Compound; System; Theory; Fe-O distance to the leaving ligand in the reactant [Å]; Total Wiberg-Mayer bond order to the leaving ligand; Bader charge on the leaving ligand in the reactant [e]; Electronic dissociation energy to unrelaxed fragments [kJ/mol]
the gas-phase reaction Fe(tfac)2 → Fe(tfac) + tfac; tfac: trifluoroacetylacetonato; PBE0-D3(BJ); 1.951; 0.63; -0.76; 573